BaCa3Mg4Sb4H4 (I4mm, No. 107); PBEsol; lowest zone-centre optic mode frequency (negative when imaginary) 67.21 1/cm
coesite (silica), [001] axis strained by -2.4%, remaining dimensions unchanged; HSE06; ⟨dNN⟩ 1.606 Å; shortest Si nearest-neighbour distance 1.595 Å; longest Si–neighbour distance in the first coordination sphere 1.620 Å